First-principles data

Within r²SCAN molecular dynamics, the recoil ejection of Hf from the surface of monoclinic HfO$_{2}$($\bar{1}$11), initially bare, with O replaced by 2 Cl at 3.1 per nm² (kick along the outward normal to the Hf atom, which has 5 Hf-O and 1 Hf-Cl bonds to the surface and lies 2.63 Å below the highest atom, 1.31 nm² cell at 0 K) (remark: not checked against measurements; may be off, as the trajectory didn't conserve energy well) is found to have an estimated outward translational kinetic energy of emitted HfO$_{2}$ far from the surface, given a recoil of 22.56 eV of 0.03 eV.